Computed values

r2SCAN run on TiPtPd2 (Cmcm), on the lattice of TiPtNi2 finished: mean distance to the nearest neighbour = 2.591 Å, mean distance from the Pd site to its 12 nearest neighbours = 2.617 Å
r²SCAN+D3(BJ) run on Bi4Se4ICl3 (No. 8) finished: volume = 31.4 Å³ per atom
PBEsol run on tetragonal BaZn2As2 finished: energy of formation = -0.66 eV per atom
SOGGA run on Sc3Zr (No. 25) finished: energy of formation = 0.00 eV per atom
MACE-MPA-0 (machine-learned potential) run on Ba6ZrSe5O3 (Fmm2) finished: lowest optical phonon at the zone centre (negative if imaginary) = -74.56 cm⁻¹
LDA run on LiLuNiSn (No. 216), biaxial ε∥ = -2%, (001) plane finished: volume = 15.2 Å³ per atom
WC run on ScAuAg (No. 107) finished: theoretical band gap = 0.00 eV
r2SCAN run on RbMgH3 (No. 166) finished: volume = 15.1 Å³ per atom